PBEsol gives Ba2CuO3 (Immm) (remark: doubtful: a missing or small moment may come from starting with too little spin, or none) a DOS within ~0.4 eV of E_F of 0.124 states/eV per atom.